Q: What does DFT (r2SCAN) give for B on C's site next to B on Si's site in 4H-SiC (space group P63mc) (4H polytype, charge 0, on the C site with 4 Si at 1.89 Å and the Si site with 4 C at 1.89 to 1.90 Å)?
A: The Bader charge of C (mean over 3 atoms 2.2 Å from the defect's centre) is -2.59 e, the Bader charge of Si (mean over 3 atoms 2.5 Å from the defect's centre) is 2.60 e, the Bader charge of Si (one atom 2.9 Å from the defect's centre) is 2.70 e, the Bader charge of Si (one atom 3.1 Å from the defect's centre) is 2.71 e, the Bader charge of Si (mean over 2 atoms 3.6 Å from the defect's centre) is 2.72 e and the Bader charge of Si (mean over 2 atoms 3.8 Å from the defect's centre) is 2.70 e.

Q: What does DFT (r2SCAN) give for NbN (niobium mononitride) (space group Fm-3m) (under a constant hydrostatic tension of 2 GPa, in shear on (110) along [1-10], other stresses relaxed, stress and strain counted from the hydrostatic state) (remark: in r2SCAN the structure is unstable, or nearly so, even before it's strained)?
A: The true shear stress (at 1.4% shear strain) is 3.72 GPa, the true shear stress (at 3.5% shear strain) is 8.72 GPa, the true shear stress (at 7% shear strain) is 16.1 GPa, the true shear stress (at 10.5% shear strain) is 21.5 GPa, the true shear stress (at 14% shear strain) is 24.1 GPa and the true shear stress (at 17.5% shear strain) is 24.5 GPa.

Task: estimate the ωB97M-V/SMD//B3LYP-D4 with no outer waters result for the aqueous conversion of [ReO3(C2H4O2)(OH)] (distorted trigonal bipyramidal, singlet, ligand bound by 1 carboxyl O, protonated at carboxyl O) to [ReO3(C2H3O2)] (trigonal bipyramidal, singlet, ligand bound by 2 carboxyl O) (balanced by liquid water; ligand, in any protonation state: acetate) (remark: not checked against measurements).
Answer: standard Gibbs energy change at 25 °C 10.7 kJ/mol

Task: estimate the ωB97M-V/SMD//B3LYP-D4 result for the first intermediate in the aqueous cleavage of the Si-N bond of Si(OH)F2-NHSiH3 (a cluster model of silicon nitride) by F⁻ with NH4⁺ (3 further explicit waters, etchant at 1 mol/L, its parts already together, associative path; at this point: adduct).
Answer: Si-N Wiberg bond order (bond to the leaving group) 0.73, intrinsic atomic orbital charge on the central Si 1.95 e and intrinsic atomic orbital charge on the leaving N -1.19 e

Q: What does hybrid DFT (HSE06) give for the C_Si defect near the polar-face SiO2/4H-SiC interface (1.4 Å into the 4H-SiC from interface 2, the C face, (000-1), of 4H-SiC against SiO2) (remark: one site in one model; one charge is only metastable; this method missed its lab check)?
A: The transition level above valence band of 4H-SiC (+1/0) is -0.06 eV and the transition level above valence band of 4H-SiC (0/-1) is 3.63 eV.

Task: estimate the DFT (r2SCAN) result for an In atom (bonded to 6 O; 2.90 Å from the defect) at interstitial H (charge +1; as a hydroxyl; nearest metals Ga at 2.5 Å, Zn at 2.6 Å, Zn at 2.8 Å, In at 2.9 Å and In at 2.9 Å) in amorphous phase of In-Ga-Zn-O with 2:3:1 cation stoichiometry (remark: not checked against measurements; a learned potential made the glass; without the cell's charged background, about 0.2 eV higher per unit of positive charge; with the core hole its sign may differ).
Answer: initial-state In 1s binding-energy shift (relative to its element's mean in the defect-free film) -0.01 eV and initial-state In 1s binding-energy shift (relative to the same atom without the defect) 0.10 eV

Q: What does r2SCAN ΔSCF on r2SCAN+rVV10 geometries give for a surface Si atom (bonded to 3 N, and to O of the adsorbate; 0.3 Å below the adsorbate-free surface's top heavy atom) beside intact adsorbed Ti(OiPr)4 on bare (0001) β-Si3N4 (coverage 0.67 per nm²) (remark: its lab check passed, but had no case like this; the surface is metastable, as it has a lower form)?
A: The core-level Si 2p3/2 binding energy (from the vacuum level of the adsorbate-free surface, calibrated to one measured line) is 107.65 eV, the core-level Si 2p3/2 binding-energy shift (relative to the substrate's own line) is 0.84 eV, the initial-state part of the Si 2p3/2 shift (relative to the substrate's own line) is 0.82 eV and the final-state (screening) part of the Si 2p3/2 shift (relative to the substrate's own line) is 0.02 eV.

Task: estimate the LAK on r2SCAN geometries result for a Zn atom (bonded to 4 O; to 5 O without the defect; 2.62 Å from the defect) at interstitial H (charge -1; as H on metal; nearest metals In at 1.9 Å, Ga at 1.9 Å, Zn at 2.6 Å, Ga at 2.8 Å and Zn at 3.1 Å) in amorphous phase of In-Ga-Zn-O with 1:4:1 cation stoichiometry (remark: such values missed their lab check; a learned potential made the glass; usually not the lowest form at this charge; includes a lasting rearrangement of the glass; the sign means little, as η is near 1).
Answer: quadrupole coupling C_Q of ⁶⁷Zn -29.1 MHz

Q: What does rev-vdW-DF2 give for an ordered monolayer of the thiol C6H6S (R-SH → RS* + ½ H2, R = phenyl) on bare Mo(110) (4.09 molecules per nm², 2 per cell) (remark: this kind of calculation missed its lab check; a ring has leant over, and binds through its carbons)?
A: The monolayer thickness (from the uncoated surface's top atom to the molecules', not counting H) is 5.1 Å.

Task: estimate the optB86b-vdW on r2SCAN geometries result for Y_Si in NbSi2 (niobium disilicide) (space group P6222) (remark: not checked against measurements).
Answer: solution energy (against bulk Y and bulk Si) 2.58 eV

Q: What does DFT (r2SCAN) give for vacancy-mediated migration of indium in Nb2N (niobium subnitride) (space group P-31m) (on Nb's site, paired with a vacancy of Nb) (remark: this method missed its lab check)?
A: The activation energy of diffusion at a fixed vacancy concentration is 2.98 eV.

Q: What does hybrid DFT (HSE06) give for the (Ga_Si + Ge_Si) complex in low quartz (silicon dioxide) (charge +1, spin 1, about C1 symmetry, nucleus: O with 1 Si at 1.61 Å and 1 Ga at 1.74 Å, 2.82 Å from the atom with the most spin)?
A: The isotropic ¹⁷O hyperfine coupling a is -3.62 MHz, the axial ¹⁷O hyperfine coupling b (A∥ = a + 2b) is 3.62 MHz, the quadrupole coupling eQVzz/h of ¹⁷O is -5.63 MHz, the field-gradient asymmetry η is 0.38, the net spin on the atom (in its Voronoi cell) is 0.077 electrons and the net s spin on the atom (in its PAW sphere) is 0.002 electrons.

Task: estimate the r2SCAN on HSE06 geometries result for the (Sc_Zr + H_i) complex in m-zirconium oxide (charge +1, spin 1/2, about C1 symmetry, nucleus: Zr with 7 O at 2.02 to 2.29 Å, 2.18 Å from the atom with the most spin) (remark: a lower, rearranged state exists; the isotropic part lacks core polarization; in a test radical the isotropic part was over 25% off the all-electron value).
Answer: axial ⁹¹Zr hyperfine coupling b (A∥ = a + 2b) 0.43 MHz

Task: estimate the hybrid DFT (HSE06) result for Pd_i in ordered GeSe0.25S0.75 (space group P-1) (an ordered alloy, with the pure elements as reservoirs) (remark: a lower state may be missing; a hybrid suits this metal reservoir poorly; not checked against measurements).
Answer: formation energy with Fermi level in mid gap 0.19 eV, most stable charge with Fermi level in mid gap 0.00 e, formation energy with Fermi level at valence band top (charge +2) -0.46 eV, formation energy with Fermi level at valence band top (charge +1) -0.17 eV and formation energy with Fermi level at valence band top (charge 0) 0.19 eV

Q: What does DFT (r2SCAN) give for an O atom (bonded to 2 In and 1 Ga; to 1 In, 1 Ga and 1 Zn without the defect; 3.98 Å from the defect) at an O vacancy (charge +2; the missing O was bonded to 2 In and 2 Zn; nearest metals Zn at 2.3 Å, In at 2.3 Å, In at 2.4 Å, Zn at 2.9 Å and Zn at 3.2 Å) in amorphous phase of In-Ga-Zn-O with 1:1:2 cation stoichiometry (remark: such values missed their lab check; a learned potential made the glass; includes a lasting rearrangement of the glass; the sign means little, as η is near 1)?
A: The quadrupole coupling C_Q of ¹⁷O is -4.28 MHz and the field-gradient asymmetry η is 0.93.

Task: estimate the r2SCAN on HSE06 geometries result for Si on La's site next to interstitial H in hexagonal La2O3 (space group P-3m1) (charge +1, spin 1/2, about C1 symmetry, nucleus: La with 7 O at 2.34 to 2.75 Å, 6.74 Å from the atom with the most spin) (remark: hardly checked against measurements for such a metal; this charge is never the stable one; probably depends on the cell's size; the orbital term is left out, and may be large; the isotropic part lacks core polarization).
Answer: isotropic ¹³⁹La hyperfine coupling a 22.6 MHz and axial ¹³⁹La hyperfine coupling b (A∥ = a + 2b) -0.39 MHz

Task: estimate the DFT (r2SCAN) result for a Zn atom (bonded to 4 O; to 6 O without the defect; 2.67 Å from the defect) at an O vacancy holding two H (charge +2; as one H on metal and a hydroxyl; the missing O was bonded to 2 Ga and 1 Zn; nearest metals Ga at 1.6 Å, Zn at 2.7 Å, Ga at 2.8 Å, Ga at 2.8 Å and Ga at 3.1 Å) in amorphous In-Ga-Zn oxide (In:Ga:Zn = 1:2:1) (remark: such values missed their lab check; a learned potential made the glass).
Answer: quadrupole coupling C_Q of ⁶⁷Zn -14.7 MHz and field-gradient asymmetry η 0.26

Task: estimate the rev-vdW-DF2//r2SCAN+rVV10 result for the removal of one surface atom as GaBr3(g) on GaN(10-10) with NH2 singly capping each uppermost Ga and H singly capping each uppermost N, 4.1 NH2 per nm² of which are substituted by Br (0.99 nm² cell) (remark: not checked against measurements; an upper bound).
Answer: removal energy (at the easiest site found, with any ligands taken from the surface) 8.22 eV

Q: What does ωB97M-V/SMD//B3LYP-D4 give for the aqueous cleavage of the Si-C bond of Si(OH)3-C6H5 (a cluster model of a low-k film, as made or after a plasma) by HF (3 further explicit waters, etchant at 1 mol/L, direct path with no adduct) (remark: this method missed its lab check)?
A: The electronic energy of the reactant complex relative to the separated reactants is -36.3 kJ/mol, the electronic energy of the first transition state relative to the separated reactants (H transfer) is 77.3 kJ/mol, the electronic energy of the intermediate relative to the separated reactants (with the bond whole) is 50.2 kJ/mol, the electronic energy of the second transition state relative to the separated reactants (Si-F forms and Si-C breaks) is 60.6 kJ/mol and the electronic energy of the product complex relative to the separated reactants is -158.8 kJ/mol.

Q: What does HSE06 on r2SCAN geometries give for an extra Sc atom in methyl-doped organosilicate glass (SiCOH) at one CH3 to three Si (Fermi level at mid-gap) (remark: not checked against measurements; the glass is a bond-switching model; a higher charge may be more stable)?
A: The most stable charge state is 1 e.

Q: What does RPBE on r2SCAN geometries give for Be-for-Ru substitution in amorphous Ru50Ti50 (mean over sites) (remark: not checked against measurements; a learned potential made the glass)?
A: The substitution energy (against bulk Be and bulk Ru) is 0.18 eV.

Q: What does harmonic transition-state theory on optB88-vdW//rev-vdW-DF2 give for the reaction AlH3(N(CH3)3)* → AlH3* + N(CH3)3* on Ru(0001) precovered with 1.3 hfac per nm² (1.59 nm² cell, hfac: hexafluoroacetylacetonate) (remark: the same calculation in rev-vdW-DF2 missed its lab check on clean surfaces' barriers; it may split as it lands; may be too fast, as any rise to the separated fragments isn't counted)?
A: The log10 of the forward rate constant in s⁻¹ (200 °C) is -6.4, the log10 of the forward rate constant in s⁻¹ (300 °C) is -3.1 and the log10 of the forward rate constant in s⁻¹ (400 °C) is -0.7.

Q: What does RPBE//rev-vdW-DF2 give for the reaction H2* → 2 H* on Co/Si-terminated CoSi(100) precovered with 13.7 Si per nm² (1.17 nm² cell)?
A: The activation barrier from the adsorbed reactant is 0.73 eV, the reverse activation barrier from the separately adsorbed products is 1.70 eV and the energy of the transition state relative to the gas-phase reactant is 0.75 eV.

Task: estimate the optB88-vdW//rev-vdW-DF2 result for CH3O on Cp-precovered Rh(211) (1.7 Cp/nm²) (1.78 nm² cell) (remark: the same calculation in rev-vdW-DF2 missed its lab check on clean surfaces; the search may have missed a lower arrangement of the layer; the clean surface's cell may differ in width).
Answer: change in adsorption energy from the clean surface (positive if weaker) 0.04 eV